Simulation summary

Formula, Functional, r(W–N) for the bond formed in the first product [Å], BO_Mayer(W–N) of the new bond in product 1, Hirshfeld charge q(W) in the first product [e], r(H–F) for the bond formed in the second product [Å], Mayer bond order (MBO) of the newly formed H–F bond in the second product
"WF6 + (CH3)3CNH2 → W((CH3)3CNH)F5 + HF (protonolysis, gas phase)", ωB97X-D3(BJ), 1.92, 1.39, 0.90, 0.93, 0.97